First-principles data

r²SCAN ΔSCF on HSE06 geometries gives an O atom (bonded to 3 Al at 1.73 to 1.89 Å; 2.2 Å from the defect's centre; 3.0 Å into the amorphous Al2O3 from the interface at the Ga face (0001) of GaN) at an O vacancy (charge 0; 3.6 Å into the amorphous Al2O3 from the interface at the Ga face (0001) of GaN) in a stack of Al₂O₃/GaN(0001) interface (remark: atoms' shifts narrowly missed their lab check; one small model of the interface; the glass has partly ordered) an O 1s binding energy shift with respect to the same atom without the defect of 0.14 eV.
HSE06 ΔSCF on r²SCAN geometries predicts that an O atom (neighbours Zn at 2.00 Å (which has 4 O), In at 2.04 Å (5 O), Ga at 2.04 Å (5 O), In at 2.33 Å (5 O); 2.92 Å from the defect) at an O vacancy (charge 0; the missing O was bonded to 2 In and 2 Zn; nearest metals Zn at 1.7 Å, In at 1.9 Å, In at 2.1 Å, Zn at 2.6 Å and Zn at 3.2 Å) in InGaZnO₄ quenched into the amorphous state at 270 K ps⁻¹ (remark: not checked against measurements; a learned potential made the glass) has an O 1s chemical shift in binding energy, referenced to the average of all O sites in the defect-free film of -0.39 eV.
PBEsol ΔSCF on r²SCAN geometries predicts that an O atom (bonded to 4 Hf at 2.03 to 2.54 Å; 0.2 Å from the defect's centre; 4.2 Å into the amorphous HfO2 from the electrode's outer plane) at an O vacancy (4.2 Å into the amorphous HfO2 from the electrode's outer plane) in a stack of amorphous HfO₂ capacitor with TiN(001) electrodes and 5.2 excess O atoms per nm² (remark: atoms' shifts narrowly missed their lab check; one small model of the interface; the stack has a lower, rebuilt form; includes a wider rearrangement of the stack; atoms move off their sites; the defect has rebonded away from its first site; the shift's zero is unsure by a few tenths of an eV) has an O 1s BE shift (reference: mean peak position in defect-free amorphous HfO₂, 3–5.5 Å from the metal) of 0.37 eV, an initial-state term of ΔE_B(O 1s) relative to the mean E_B at 3–5.5 Å from the metal in defect-free amorphous HfO₂ of 0.33 eV and a final-state contribution to the O 1s core-level shift relative to the average line 3 to 5.5 Å from the metal in defect-free amorphous HfO₂ of 0.04 eV.
r²SCAN ΔSCF gives a nitrogen-on-oxygen substitution in bixbyite Sc₂O₃ (charge -1, atom: O with 4 Sc at 2.06 to 2.17 Å, 2.8 Å from the defect) (remark: such values missed their lab check) a binding-energy shift of the O 1s photoemission peak from its position in the defect-free material of -0.34 eV, an initial-state term of ΔE_B(O 1s) (defective minus perfect crystal) of -0.32 eV and a final-state term of the O 1s CLS (referenced to the defect-free bulk) of -0.02 eV.
PBEsol ΔSCF on r²SCAN+rVV10 geometries gives an O atom (bonded to C and Ti, and to Ru of the surface) of intact adsorbed Ti(OMe)4 on bare RuAl(110) (coverage 1.00 per nm²) (remark: not checked against measurements) a core-level O 1s binding-energy shift (relative to O bonded to C and Ti in gaseous Ti(OMe)4, after adding the adsorbate-free surface's work function) of -0.88 eV.
LAK ΔSCF on r²SCAN geometries predicts that an O atom (neighbours Zn at 1.90 Å (which has 4 O), Zn at 1.90 Å (4 O), In at 2.10 Å (5 O)) in non-crystalline In–Ga–Zn oxide with [In]:[Ga]:[Zn] = 1:1:4 (defect-free, quenched sample 1) (remark: not checked against measurements; a learned potential made the glass) has an O 1s chemical shift in binding energy, referenced to the average of all O sites in the defect-free film of -0.66 eV.
PBEsol ΔSCF on r²SCAN geometries predicts that Ga on In's site next to a vacancy of In in bixbyite In2O3 [Ia-3] (charge -3, on the In site with 6 O at 2.18 Å and the In site with 6 O at 2.13 to 2.23 Å, atom: O with 1 Ga at 1.87 Å and 2 In at 2.12 to 2.15 Å, 1.9 Å from the defect) (remark: such values missed their lab check) has a binding-energy shift of the O 1s photoemission peak from its position in the defect-free material of -1.61 eV.
PBEsol ΔSCF on HSE06 geometries gives an O atom (bonded to 1 O at 1.42 Å and 2 Hf at 2.03 to 2.16 Å; bonded to the added O; 0.1 Å into the orthorhombic HfO2 from the interface) at interstitial O (charge 0; 1.3 Å into the amorphous SiO2 from the interface) in a stack of o-HfO₂(100) on a-SiO₂ (remark: atoms' shifts narrowly missed their lab check; one small model of the interface; a final state kept from drawing electrons into an empty level) a core-level O 1s binding-energy shift (relative to the mean line inside the orthorhombic HfO2 without the defect) of 2.64 eV, an initial-state part of the O 1s shift (relative to the mean line inside the orthorhombic HfO2 without the defect) of 2.15 eV and a total minus initial-state O 1s binding-energy shift, both referenced to the average inside orthorhombic HfO₂ without the defect of 0.49 eV.
r²SCAN ΔSCF on HSE06 geometries predicts that an O atom (bonded to 2 Si at 1.65 to 1.66 Å with an angle of 139°; 2.6 Å from the defect's centre; 2.9 Å into the amorphous SiO2 from the Si0.75Ge0.25/SiO2 interface at the channel's upper face) at an O vacancy (charge 0; 2.2 Å into the amorphous SiO2 from the Si0.75Ge0.25/SiO2 interface at the channel's upper face) in a stack of HfO₂/SiO₂ on s-Si₀.₇₅Ge₀.₂₅(001) (pseudomorphic to Si) (remark: atoms' shifts narrowly missed their lab check; one small model of the interface; the alloy is an ordered stand-in) has an O 1s binding energy shift with respect to the same atom without the defect of -0.40 eV.
HSE06 ΔSCF on r²SCAN geometries predicts that an O atom (of a hydroxyl; neighbours Ga at 1.89 Å (which has 5 O), Ga at 1.94 Å (5 O); H at 0.987 Å; 0.99 Å from the defect) at an O vacancy holding two H (charge +2; as one H on metal and a hydroxyl; the missing O was bonded to 1 Ga and 3 Zn; nearest metals Ga at 1.7 Å, Zn at 2.1 Å, Zn at 2.2 Å, Zn at 2.7 Å and Ga at 3.0 Å) in non-crystalline In–Ga–Zn oxide with [In]:[Ga]:[Zn] = 1:3:2 (remark: a learned potential made the glass; includes a lasting rearrangement of the glass; without the cell's charged background, about 0.2 eV higher per unit of positive charge) has an O 1s chemical shift in binding energy, referenced to the average of all O sites in the defect-free film of 1.09 eV.
HSE06 ΔSCF predicts that an O atom (bonded to 1 Si at 1.61 Å and 2 La at 2.37 to 2.44 Å; 0.2 Å into the amorphous HfO2 from the SiO2/HfO2 interface nearest the channel's upper face) in a stack of La-doped HfO2/SiO2 on Si(001) (remark: atoms' shifts narrowly missed their lab check; one small model of the interface; includes this model's interface dipole) has an O 1s core-electron binding-energy shift ΔE_b against the interior average of the amorphous SiO₂ on the top face of the channel of -1.68 eV.
HSE06 ΔSCF on r²SCAN geometries predicts that an O atom (neighbours Zn at 1.99 Å (which has 4 O), Zn at 2.07 Å (5 O), In at 2.13 Å (4 O), In at 2.16 Å (4 O); 2.43 Å from the defect) at an O vacancy (charge 0; the missing O was bonded to 4 In; nearest metals In at 2.0 Å, In at 2.0 Å, In at 2.5 Å, In at 3.0 Å and Zn at 3.4 Å) in non-crystalline In–Ga–Zn oxide with [In]:[Ga]:[Zn] = 10:1:1 (remark: not checked against measurements; a learned potential made the glass; it may ionize in a larger cell) has an O 1s chemical shift in binding energy, referenced to the average of all O sites in the defect-free film of 0.23 eV.
HSE06 ΔSCF on r²SCAN geometries predicts that an O atom (neighbours Ga at 1.83 Å (which has 5 O), Ga at 1.90 Å (3 O), Ga at 1.92 Å (5 O); 2.64 Å from the defect) at an O vacancy holding one H (charge -1; as H on metal; the missing O was bonded to 1 In and 2 Ga; nearest metals Ga at 1.4 Å, In at 1.9 Å, Ga at 2.1 Å, In at 3.4 Å and Ga at 3.5 Å) in non-crystalline In–Ga–Zn oxide with [In]:[Ga]:[Zn] = 1:4:1 (remark: not checked against measurements; a learned potential made the glass; metals trap two of the electrons, and in HSE06 such forms are almost never as stable as charge +1; without the cell's charged background, about 0.2 eV higher per unit of positive charge) has an O 1s chemical shift in binding energy, referenced to the average of all O sites in the defect-free film of -0.46 eV.
HSE06 ΔSCF on r²SCAN geometries gives the O atom (of those within 4 Å) whose 1s level changes most at an O vacancy holding one H (charge -1; with two electrons trapped on metals) in amorphous In-Ga-Zn oxide (In:Ga:Zn = 1:1:2) (remark: not checked against measurements; a learned potential made the glass; without the cell's charged background, about 0.2 eV higher per unit of positive charge; most sites may ionize in a larger cell; most sites include a lasting rearrangement of the glass; most sites are probably less stable than at charge +1) a site-averaged O 1s CLS (13 sites, site BE minus mean O BE in the defect-free film) of -0.25 eV, a lowest O 1s core-level shift among 13 sites, relative to the mean O 1s binding energy of the defect-free film of -1.46 eV and a highest of 13 site-resolved oxygen 1s binding-energy shifts, with the oxygen mean in the defect-free film taken as zero of 0.70 eV.
r²SCAN ΔSCF on HSE06 geometries predicts that an O atom (bonded to 2 Si at 1.62 to 1.63 Å with an angle of 128°; 2.9 Å from the defect's centre; 2.1 Å into the amorphous SiO2 from the interface) at an O dangling bond (backed by one Si) with F in place of the O (charge 0; 3.9 Å into the amorphous SiO2 from the interface) in a stack of SiO2 on Si(001) (remark: atoms' shifts narrowly missed their lab check; one small model of the interface) has an O 1s binding energy shift with respect to the same atom without the defect of -0.27 eV.
HSE06 ΔSCF on r²SCAN geometries gives an O atom (neighbours Ga at 1.95 Å (which has 5 O), In at 2.12 Å (6 O), In at 2.18 Å (6 O), In at 2.18 Å (6 O)) in non-crystalline In–Ga–Zn oxide with [In]:[Ga]:[Zn] = 3:1:1 (defect-free, quenched sample 3) (remark: not checked against measurements; a learned potential made the glass) an O 1s chemical shift in binding energy, referenced to the average of all O sites in the defect-free film of -0.06 eV.
HSE06 ΔSCF on r²SCAN geometries predicts that a vacancy of O in hexagonal La2O3 [P-3m1] (charge 0, on the O site with 6 La at 2.73 Å, atom: O with 4 La at 2.34 to 2.44 Å, 5.1 Å from the defect) (remark: such values missed their lab check) has an oxygen 1s core-electron binding energy minus its value at the same site in the defect-free lattice of 0.04 eV and an O 1s core-level binding energy shift relative to the average over O sites in the perfect crystal of 0.17 eV.
r²SCAN ΔSCF predicts that a pair made of a carbon-on-nitrogen substitution and the oxygen interstitial in beta-Si₃N₄ [P6₃/m] (charge +1, on the N site with 3 Si at 1.73 Å, atom: O with 1 C at 1.24 Å and 1 Si at 1.62 Å, part of the defect) (remark: such values missed their lab check) has an O 1s core-level binding energy shift relative to substitutional O on the N site in charge state +1 of -0.45 eV, an initial-state O 1s binding-energy shift with respect to the O_N defect with charge +1 of -0.35 eV and a final-state contribution to the O 1s core-level shift relative to O on the N site in charge state +1 of -0.10 eV.
HSE06 ΔSCF on r²SCAN+rVV10 geometries predicts that an O atom (in C2F3O2; bonded to C, and to Zr of the surface; one of 2 alike) of the adsorbed product of the step OH* + CF3COOH → O2CCF3* + H2O on OH-terminated m-ZrO₂(1̄11) (4.5 bridging OH nm⁻²) (coverage 0.75 per nm²) (remark: not checked against measurements; the product may have lower forms) has an O 1s core-level shift with respect to C-bound O in gaseous CF₃COOH of -2.37 eV.
PBEsol ΔSCF on r²SCAN geometries predicts that an O atom (bonded to 3 Hf at 2.09 to 2.19 Å and 1 Pt at 2.14 Å; 1.9 Å into the amorphous HfO2 from the electrode's outer plane) in a stack of amorphous HfO2 between Pt(111) electrodes (remark: atoms' shifts narrowly missed their lab check; one small model of the interface; the stack has a lower, rebuilt form; the shift's zero is unsure by a few tenths of an eV) has an O 1s peak shift toward higher binding energy from the average position in a-HfO₂ at 3 to 5.5 Å from the metal surface of 0.16 eV, an O 1s ΔBE (initial state only, vs. the a-HfO₂ average taken 3–5.5 Å from the metal) of 0.93 eV and a final-state (relaxation) component of the O 1s chemical shift referenced to the mean peak position in amorphous HfO₂ at 3 to 5.5 Å from the metal of -0.77 eV.
HSE06 ΔSCF on r²SCAN+rVV10 geometries predicts that an O atom (in C4H11O3Si; bonded to H and Si; donating an H bond to O) of the adsorbed product of the step O-Si(OEt)3* + H2O → O-Si(OH)(OEt)2* + EtOH (earlier: Si(OEt)4 binds at O-H and loses OEt as EtOH) on SiO₂ (amorphous, 4.1 surface OH per nm²) (coverage 0.69 per nm²) (remark: not checked against measurements; one small patch, and a learned potential made the glass; the surface is metastable, as it has a lower form; the product may have lower forms) has an O 1s core-level shift with respect to O bound to 2 H atoms in gaseous H₂O of -1.94 eV.
r²SCAN ΔSCF on HSE06 geometries predicts that an O atom (bonded to 4 Zr at 2.10 to 2.25 Å; 5.0 Å into the amorphous ZrO2 from the SiO2/ZrO2 interface nearest the channel's upper face) in a stack of ZrO₂-on-SiO₂ dielectric stack on the (001) surface of silicon (remark: atoms' shifts narrowly missed their lab check; one small model of the interface; a final state kept from drawing electrons into an empty level; includes this model's interface dipole) has an O 1s core-electron binding-energy shift ΔE_b against the interior average of the amorphous SiO₂ on the top face of the channel of -1.35 eV.
HSE06 ΔSCF on r²SCAN geometries gives an O atom (neighbours Zn at 1.98 Å (which has 4 O), Zn at 2.03 Å (4 O), In at 2.18 Å (6 O), In at 2.23 Å (6 O)) in non-crystalline In–Ga–Zn oxide with [In]:[Ga]:[Zn] = 2:1:2 (defect-free, quenched sample 2) (remark: not checked against measurements; a learned potential made the glass) an O 1s chemical shift in binding energy, referenced to the average of all O sites in the defect-free film of -0.01 eV.
r²SCAN ΔSCF on HSE06+D3(BJ) geometries gives an O atom (bonded to 1 H at 0.97 Å and 2 Hf at 2.10 to 2.17 Å; bonded to the added H; 1.1 Å into the amorphous HfO2 from the interface) at interstitial H (charge +1; 0.2 Å into the amorphous HfO2 from the interface) in a stack of non-crystalline HfO₂ on top of a single MoS₂ monolayer (remark: atoms' shifts narrowly missed their lab check; one small model of the interface) an O 1s binding energy shift with respect to the same atom without the defect of 2.62 eV.